vapor-phase abstraction reaction of CoH(PF₃)₄ with chlorine atoms producing Co(PF₃)₄ and HCl; ωB97X-D3(BJ); Hirshfeld charge q(Co) in the first product -0.24 e; Cl-H distance (new bond, second product) 1.28 Å; MBO of the newly formed Cl–H bond in product 2 0.99; Hirshfeld charge of the chlorine atom in the second product -0.13 e